A neutral Sn antisite on the Hg site (Sn_Hg) in Eu1 Hg1 S4 Sn1 [Ama2] (28-atom simulation cell) was studied in DFT-PBEsol, where its N(E) within ~0.4 eV of E_F equals 1.327 states/eV per atom, its spin polarization around the Fermi energy equals 90.26 %, its total magnetic moment per cell equals 27.58 μ_B and its maximum local spin moment equals 6.740 μ_B.
A Ta-for-vanadium substitution (Ta_V) in Nb2 O6 V1 [P42/mnm] (on 1 of 4 sublattice sites) was studied in DFT-HSE06 (remark: not the ground state), where its N(E) within ~0.4 eV of E_F equals 0.027 states/eV per atom, its spin polarization around the Fermi energy equals 15.61 %, its total magnetic moment per cell equals 8 μ_B and its maximum local spin moment equals 1.996 μ_B.
Within DFT-HSE06, a neutral vacancy on the Cu sublattice (V_Cu) in Ca3 Cu2 Sb4 Zn2 [P-3m1] (44-atom simulation cell) is found to have a N(E) within ~0.4 eV of E_F of 0.088 states/eV per atom.
Ca1 Ga4 Pt6 Sr1 [P6/mmm] was studied in r2SCAN+SOC (remark: doubtful), where its N(E) within ~0.4 eV of E_F equals 0.246 states/eV per atom.